| compound | system | functional | remark | result |
|---|---|---|---|---|
| gaseous SiEtF3 | name: ethyltrifluorosilane | CCSD(T)//ωB97X-D3(BJ) | not checked against measurements; the ion is at best metastable | vertical photodetachment energy of the anion 1.58 eV |
| gaseous c-C5F8 | name: octafluorocyclopentene | r²SCAN-D4//ωB97X-D3(BJ) | not checked against measurements | vertical photodetachment energy of the anion 2.25 eV |
| gaseous RuCl(CO) | name: carbonylchlororuthenium | r²SCAN-D4//ωB97X-D3(BJ) | not checked against measurements | vertical photodetachment energy of the anion 2.76 eV |
| gaseous Zr(OiPr)2 | name: diisopropoxozirconium | r²SCAN-D4//ωB97X-D3(BJ) | not checked against measurements | vertical photodetachment energy of the anion 0.57 eV |
| gaseous RuOBr2 | name: dibromooxoruthenium | PBE0-D3(BJ)//ωB97X-D3(BJ) | not checked against measurements | vertical photodetachment energy of the anion 3.15 eV |
| gaseous RhCp(NH3) | name: ammine(cyclopentadienyl)rhodium | ωB97M-V//ωB97X-D3(BJ) | not checked against measurements; the ion is at best metastable | vertical detachment energy of the rearranged negative ion 0.55 eV |
| gaseous Zr(OMe)2 | name: dimethoxozirconium | B2GP-PLYP-D3(BJ)//ωB97X-D3(BJ) | not checked against measurements | vertical photodetachment energy of the anion 0.67 eV |
| gaseous C2F4 | name: tetrafluoroethylene | CCSD(T)//ωB97X-D3(BJ) | not checked against measurements; the ion is at best metastable | vertical photodetachment energy of the anion 1.76 eV |
| gaseous Re(NH2) | name: amidorhenium | CCSD(T)//ωB97X-D3(BJ) | not checked against measurements; includes a large, rough spin-orbit shift; a structure keeps a stray imaginary mode | vertical photodetachment energy of the anion 0.84 eV |
| gaseous Hacnac | name: 4-methylamino-3-penten-2-one | r²SCAN-D4//ωB97X-D3(BJ) | not checked against measurements; more diffuse functions might bind the anion more; the ion is at best metastable | vertical photodetachment energy of the anion 0.17 eV |
| gaseous HfMe(NMe2) | name: (dimethylamido)(methyl)hafnium | ωB97M-V//ωB97X-D3(BJ) | not checked against measurements; more diffuse functions might bind the anion more | vertical photodetachment energy of the anion 0.18 eV |
| gaseous Cu(OMe)2 | name: dimethoxocopper | B2GP-PLYP-D3(BJ)//ωB97X-D3(BJ) | not checked against measurements; the double hybrid and the other functionals disagree; an electronic state is unsure | vertical photodetachment energy of the anion 3.73 eV |
| gaseous nPr | name: propyl radical | CCSD(T)//ωB97X-D3(BJ) | not checked against measurements; the ion is at best metastable | vertical photodetachment energy of the anion 0.30 eV |
| gaseous COI2 | name: diiodooxocarbon | ωB97M-V//ωB97X-D3(BJ) | not checked against measurements; spin-contaminated | vertical photodetachment energy of the anion 3.46 eV |
| gaseous Fe(CO)4(NCMe) | name: (acetonitrile)tetracarbonyliron | r²SCAN-D4//ωB97X-D3(BJ) | not checked against measurements | VDE (anion optimizes to a loose complex of fragments) 3.53 eV |
| gaseous CHFClI | name: chlorofluoroiodomethane | PBE0-D3(BJ)//ωB97X-D3(BJ) | not checked against measurements; not a one-electron transition, so may not be a spectrum's first strong band | VDE (anion optimizes to a loose complex of fragments) 3.34 eV |
| gaseous CF3CH=CHCF3 | name: (E)-1,1,1,4,4,4-hexafluoro-2-butene | r²SCAN-D4//ωB97X-D3(BJ) | not checked against measurements | vertical photodetachment energy of the anion 1.34 eV |
| gaseous HfF2(OH)2 | name: difluorodihydroxohafnium | PBE0-D3(BJ)//ωB97X-D3(BJ) | not checked against measurements; the ion is at best metastable | vertical photodetachment energy of the anion 1.64 eV |
| gaseous Mo(O)EtCl | name: chloro(ethyl)oxomolybdenum | ωB97M-V//ωB97X-D3(BJ) | not checked against measurements | vertical detachment energy of the rearranged negative ion 2.48 eV |
| gaseous SnMe3(dmae) | name: (2-dimethylaminoethoxo)trimethyltin | ωB97M-V//ωB97X-D3(BJ) | not checked against measurements; the ion is at best metastable | vertical photodetachment energy of the anion 1.43 eV |
| gaseous ZnEt2(NH3) | name: amminediethylzinc | r²SCAN-D4//ωB97X-D3(BJ) | not checked against measurements; more diffuse functions might bind the anion more; the ion is at best metastable | VDE (anion optimizes to a loose complex of fragments) 0.35 eV |
| gaseous RhS2 | name: rhodium disulfide | B2GP-PLYP-D3(BJ)//ωB97X-D3(BJ) | not checked against measurements; a ground state's spin is unsure; lacks the spin-orbit correction | vertical photodetachment energy of the anion 3.41 eV |
| gaseous BaI | name: barium monoiodide | B2GP-PLYP-D3(BJ)//ωB97X-D3(BJ) | not checked against measurements; probably a little low, as the bonds to iodine come out too short | vertical photodetachment energy of the anion 0.99 eV |
| gaseous ScH | name: scandium monohydride | ωB97M-V//ωB97X-D3(BJ) | not checked against measurements | vertical photodetachment energy of the anion 0.82 eV |